compound  space group  method  remark  result
HfSbTe  Immm  r2SCAN+rVV10  metallic, and in good metals electrons carry most of the heat  Pugh's ductility index (B/G) 1.51; v_l 4.11 km s⁻¹; shear wave velocity 2.44 km s⁻¹; mean sound speed 2.70 km s⁻¹; Debye temperature θ_D 275 K; glass limit of κ_lat 0.58 W m-1 K-1
HgIn2Se3S  P1  r2SCAN+rVV10  -  average volume per atom 27.8 Å³ per atom